We ran LDA on r²SCAN+rVV10 geometries on the 180° domain wall on the (100) plane in tetragonal Pb0.667Ca0.333TiO3 (one random 180-site configuration) (remark: not checked against measurements; the walls aren't all flat; may not be converged with the cell's length) and found that its mean energy barrier for one-step propagation of a planar domain wall is 173 mJ/m².